## Cs1 Mn1 O4 Rb2 (No. 121), at p = 0.5 GPa
HSE06 hybrid DFT results
average volume per atom: 21.5 Å3/atom

## C2 Ga1 W3 (No. 194)
DFT (PBEsol) results
density of electronic states g(E) within roughly 0.4 eV on either side of the Fermi level: 0.596 states/eV per atom